Calculated properties

crystal, system, theory, remark, result
stack of 5 MoS₂ monolayers arranged as AbA BcB AbA CaC AbA, "sites lettered from the bottom, anions in capitals", rev-vdW-DF2, not checked against measurements, mean on-site electrostatic potential of layer 2 with respect to that of layer 1 (layers labeled from the bottom) -51.1 mV; mean on-site electrostatic potential of layer 3 with respect to that of layer 2 (layers labeled from the bottom) 61.4 mV; mean on-site electrostatic potential of layer 4 with respect to that of layer 3 (layers labeled from the bottom) 61.8 mV; mean on-site electrostatic potential of layer 5 with respect to that of layer 4 (layers labeled from the bottom) -70.1 mV
5-layer stack of WSe2 in AbA BcB AbA BcB CbC stacking, "sites lettered from the bottom, anions in capitals", HSE06 on r2SCAN+rVV10 geometries, not checked against measurements, mean on-site electrostatic potential of layer 2 with respect to that of layer 1 (layers labeled from the bottom) -36.0 mV; mean on-site electrostatic potential of layer 3 with respect to that of layer 2 (layers labeled from the bottom) 44.0 mV; mean on-site electrostatic potential of layer 4 with respect to that of layer 3 (layers labeled from the bottom) -44.7 mV; mean on-site electrostatic potential of layer 5 with respect to that of layer 4 (layers labeled from the bottom) -8.2 mV
5-layer stack of BN in Ab Bc Ca Bc Cb stacking, "sites lettered from the bottom, anions in capitals", rev-vdW-DF2, not checked against measurements, mean on-site electrostatic potential of layer 2 with respect to that of layer 1 (layers labeled from the bottom) 163.1 mV; mean on-site electrostatic potential of layer 3 with respect to that of layer 2 (layers labeled from the bottom) 137.0 mV; mean on-site electrostatic potential of layer 4 with respect to that of layer 3 (layers labeled from the bottom) -133.9 mV; mean on-site electrostatic potential of layer 5 with respect to that of layer 4 (layers labeled from the bottom) -30.8 mV
4-layer stack of H-MoTe2 in AbA BaB AbA BaB stacking, "sites lettered from the bottom, anions in capitals", HSE06 on r2SCAN+rVV10 geometries, not checked against measurements, mean on-site electrostatic potential of layer 2 with respect to that of layer 1 (layers labeled from the bottom) 8.3 mV; mean on-site electrostatic potential of layer 3 with respect to that of layer 2 (layers labeled from the bottom) 0.0 mV; mean on-site electrostatic potential of layer 4 with respect to that of layer 3 (layers labeled from the bottom) -8.3 mV
4L WS₂ (AbA BaB AcA CaC), "sites lettered from the bottom, anions in capitals", optB86b-vdW, not checked against measurements, mean on-site electrostatic potential of layer 2 with respect to that of layer 1 (layers labeled from the bottom) 7.4 mV; mean on-site electrostatic potential of layer 3 with respect to that of layer 2 (layers labeled from the bottom) -57.4 mV; mean on-site electrostatic potential of layer 4 with respect to that of layer 3 (layers labeled from the bottom) -7.9 mV
4L MoSe₂ (AbA/CaC/AbA/BaB), "sites lettered from the bottom, anions in capitals", optB86b-vdW, not checked against measurements, mean on-site electrostatic potential of layer 2 with respect to that of layer 1 (layers labeled from the bottom) 58.1 mV; mean on-site electrostatic potential of layer 3 with respect to that of layer 2 (layers labeled from the bottom) -49.5 mV; mean on-site electrostatic potential of layer 4 with respect to that of layer 3 (layers labeled from the bottom) -10.5 mV